| Formula | Symmetry | Case | Method | Remark | Result |
|---|---|---|---|---|---|
| TiMoCN | R3m | - | SevenNet-0 (machine-learned potential) | - | lowest optical-branch frequency at the BZ center (negative for an imaginary mode) 45.36 cm⁻¹ |
| hexagonal trisodium antimonide | P6₃/mmc | +1.5% biaxial strain in the (0001) plane, other dimensions held | GGA-PBEsol | - | lowest optical-branch frequency at the BZ center (negative for an imaginary mode) 45.36 cm⁻¹ |
| NiAgCu₂ | R3̄m | - | PET-OMat-S (machine-learned potential) | - | lowest optical-branch frequency at the BZ center (negative for an imaginary mode) 62.70 cm⁻¹ |
| indium monobismuthide | P6₃mc | - | PET-OMat-S (machine-learned potential) | - | lowest optical-branch frequency at the BZ center (negative for an imaginary mode) 20.97 cm⁻¹ |
| ZrNbN2 | P4/mmm | +1.2% biaxial strain in the (001) plane | MACE-MPA-0 (machine-learned potential) | - | lowest optical-branch frequency at the BZ center (negative for an imaginary mode) 51.02 cm⁻¹ |
| InGaAlAs₃ | P3m1 | - | GFN1-xTB (tight binding) | - | lowest optical-branch frequency at the BZ center (negative for an imaginary mode) 13.88 cm⁻¹ |
| CuInAl | F-43m | on the lattice of AuInAl | SevenNet-0 (machine-learned potential) | - | lowest optical-branch frequency at the BZ center (negative for an imaginary mode) 115.6 cm⁻¹ |
| SD-Li₂PNO₂ | - | +1% biaxial strain in the (010) plane | GGA-PBEsol | - | lowest optical-branch frequency at the BZ center (negative for an imaginary mode) 193.2 cm⁻¹; average electronic part of the relative permittivity 3.017; zero-frequency electronic refractive index (directional average) 1.737 |
| PbSnSSe | R3m | - | PET-OMat-S (machine-learned potential) | - | lowest optical-branch frequency at the BZ center (negative for an imaginary mode) 21.18 cm⁻¹ |
| SnSi3O8 | C2/m | - | GGA-PBE | - | lowest optical-branch frequency at the BZ center (negative for an imaginary mode) 164.8 cm⁻¹; average electronic part of the relative permittivity 3.776; zero-frequency electronic refractive index (directional average) 1.943 |
| WMoO₆ | Cmm2 | - | SevenNet-l3i5 (machine-learned potential) | - | lowest optical-branch frequency at the BZ center (negative for an imaginary mode) -26.05 cm⁻¹ |
| Hf₃Ge₂ | P4/mbm | - | GGA-PBE | - | lowest optical-branch frequency at the BZ center (negative for an imaginary mode) 90.75 cm⁻¹ |
| Pb3ZrTi2O9 | Cmmm | - | r2SCAN+rVV10 | - | lowest optical-branch frequency at the BZ center (negative for an imaginary mode) -183.6 cm⁻¹ |
| Zr4CAs4 | I4/mmm | - | GGA-PBEsol | - | lowest optical-branch frequency at the BZ center (negative for an imaginary mode) -70.19 cm⁻¹ |
| Ni₄Cd₃Ge₃ | P2/m | - | PET-OMat-S (machine-learned potential) | - | lowest optical-branch frequency at the BZ center (negative for an imaginary mode) 58.58 cm⁻¹ |
| Na₄PNI₂ | P3m1 | - | PET-MAD-S 1.6 (machine-learned potential) | - | lowest optical-branch frequency at the BZ center (negative for an imaginary mode) 35.02 cm⁻¹ |
| PbGeP₂ | P3m1 | - | PBE+D3(BJ) | - | lowest optical-branch frequency at the BZ center (negative for an imaginary mode) 44.27 cm⁻¹ |
| 2H-tungsten(IV) selenide | - | - | r2SCAN+rVV10 | - | lowest optical-branch frequency at the BZ center (negative for an imaginary mode) 21.73 cm⁻¹ |
| CuPt-ordered Ga₂PAs | - | +1.5% biaxial strain in the (11-20) plane | GFN1-xTB (tight binding) | - | lowest optical-branch frequency at the BZ center (negative for an imaginary mode) 60.68 cm⁻¹ |
| FePt₂Pd | Pmmm | - | PET-OMat-S (machine-learned potential) | - | lowest optical-branch frequency at the BZ center (negative for an imaginary mode) 87.78 cm⁻¹ |
| LiNa2CuSe2 | P-6m2 | +0.5% biaxial strain in the (0001) plane | SevenNet-l3i5 (machine-learned potential) | - | lowest optical-branch frequency at the BZ center (negative for an imaginary mode) 44.15 cm⁻¹ |
| Cr₆SiAs | Pm3̄ | - | MACE-MPA-0 (machine-learned potential) | - | lowest optical-branch frequency at the BZ center (negative for an imaginary mode) 137.4 cm⁻¹ |
| MgZnO₂ | R3̄m | -4.5% biaxial strain in the (0001) plane | GGA-PBEsol | - | lowest optical-branch frequency at the BZ center (negative for an imaginary mode) 178.2 cm⁻¹; average electronic part of the relative permittivity 3.917 |
| SiGe | P3̄m1 | - | r²SCAN | - | lowest optical-branch frequency at the BZ center (negative for an imaginary mode) 65.96 cm⁻¹ |
| B2 AlRu | Pm-3m | -1% uniaxial strain along [111] | GGA-PBEsol | - | lowest optical-branch frequency at the BZ center (negative for an imaginary mode) 320.1 cm⁻¹ |
| cubic SrTiO3 | Pm-3m | at 4 GPa | r²SCAN | - | lowest optical-branch frequency at the BZ center (negative for an imaginary mode) 112.2 cm⁻¹ |
| HfTi3NbN5 | I4mm | - | PET-OMat-S (machine-learned potential) | - | lowest optical-branch frequency at the BZ center (negative for an imaginary mode) 92.15 cm⁻¹ |
| Al₄PAs₃ | Cm | - | GFN1-xTB (tight binding) | - | lowest optical-branch frequency at the BZ center (negative for an imaginary mode) 48.21 cm⁻¹ |
| HfZrTiSe6 | P3m1 | - | MACE-MPA-0 (machine-learned potential) | - | lowest optical-branch frequency at the BZ center (negative for an imaginary mode) 31.86 cm⁻¹ |
| Mg₄HfSiO₈ | F4̄3m | - | MACE-MPA-0+D3(BJ) (machine-learned potential) | - | lowest optical-branch frequency at the BZ center (negative for an imaginary mode) 145.1 cm⁻¹ |
| half-Heusler ScNiBi | - | - | LDA | - | lowest optical-branch frequency at the BZ center (negative for an imaginary mode) 192.0 cm⁻¹ |
| cooperite (platinous sulfide) | - | -2% biaxial strain in the (001) plane | GFN1-xTB (tight binding) | doubtful: it relaxed to a cell whose proportions differ from the given one's by over 8% | lowest optical-branch frequency at the BZ center (negative for an imaginary mode) 74.28 cm⁻¹ |